Calculated properties

- O-deficient site (V_O) with added H close to the a-Al2O3/a-InGa3Zn2O8 interface, distance from interface 1 into the amorphous Al2O3: 5.2 Å: r²SCAN (remark: one site in one model; a lower structure may be missing; not checked against measurements) binding energy of H relative to interstitial H at 4.1 Å into the amorphous Al2O3, positive for bound, EF at the a-InGa3Zn2O8 CBM 0.34 eV